- (101) face of alpha-cristobalite SiO2 carrying 4.9 hydroxyls per square nanometre as single silanols, C atom (in C5H15N2Si; bonded to 3 H and N; one of 4 alike) of the adsorbed product of the step O-H* + SiMe2(NMe2)2 → O-SiMe(NMe2)2* + CH4, areal coverage of 0.61 per square nanometer: HSE06 ΔSCF on r²SCAN+rVV10 geometries (remark: not checked against measurements; the product may have lower forms) C 1s photoemission peak shift on the binding-energy scale, taking C coordinated to 3 H and one N in vapor-phase SiMe2(NMe2)2 as zero 0.11 eV
- bare Ru(0001), C atom (in C9H9O3Ru; bonded to 3 C and Ru, and to Ru of the surface) of the adsorbed product of the step Ru(dmbd)(CO)3 → C9H9O3Ru* + H* (Ru(dmbd)(CO)3 dissociates at a C-H bond of one of the diene's methyls; dmbd = 2,3-dimethylbutadiene), coverage 0.99 per nm²: r²SCAN ΔSCF on r²SCAN+rVV10 geometries (remark: not checked against measurements; the product may have lower forms) core-level C 1s binding-energy shift (relative to C bonded to 3 C and Ru in gaseous Ru(dmbd)(CO)3, after adding the adsorbate-free surface's work function) -0.94 eV, initial-state part of the C 1s shift (relative to C bonded to 3 C and Ru in gaseous Ru(dmbd)(CO)3, after adding the adsorbate-free surface's work function) 1.41 eV, final-state (screening) part of the C 1s shift (relative to C bonded to 3 C and Ru in gaseous Ru(dmbd)(CO)3, after adding the adsorbate-free surface's work function) -2.35 eV
- Mo(110)-(2×1)-O (θ = 1/2, 3-fold hollow sites), C atom (bonded to 3 H and C; one of 3 alike) of intact adsorbed tBuCOOH, areal coverage of 0.89 per square nanometer: r²SCAN ΔSCF on r²SCAN+rVV10 geometries (remark: not checked against measurements; the hole is probably overscreened in this small cell; a charge-transfer final state, so the main line may lie higher) core-level C 1s binding-energy shift (relative to C bonded to 3 H and C in gaseous tBuCOOH, after adding the adsorbate-free surface's work function) 0.03 eV, final-state (screening) part of the C 1s shift (relative to C bonded to 3 H and C in gaseous tBuCOOH, after adding the adsorbate-free surface's work function) -0.88 eV
- pristine (-111) facet of m-HfO2, C atom (bonded to 3 F and C; one of 2 alike) of intact adsorbed hexafluoroacetylacetone (enol), areal coverage of 0.76 per square nanometer: PBEsol ΔSCF on r²SCAN+rVV10 geometries (remark: not checked against measurements; at best metastable, as a reacted form is lower) C 1s core-level shift with respect to the C atom of gaseous hexafluoroacetylacetone that is bonded to 3 F and C and lies 1.34, 1.34, 1.34 and 1.52 Å from its heavy neighbours -1.49 eV
- a-Al2O3 with OH coverage of 7.2 nm⁻², C atom (bonded to 3 H and N) of intact adsorbed MeNH2, areal coverage of 0.90 per square nanometer: r²SCAN ΔSCF on r²SCAN+rVV10 geometries (remark: not checked against measurements; one small patch, and a learned potential made the glass; the surface is metastable, as it has a lower form) core-level C 1s binding-energy shift (relative to C bonded to 3 H and N in gaseous MeNH2) 0.19 eV, initial-state part of the C 1s shift (relative to C bonded to 3 H and N in gaseous MeNH2) 1.24 eV, final-state (screening) part of the C 1s shift (relative to C bonded to 3 H and N in gaseous MeNH2) -1.05 eV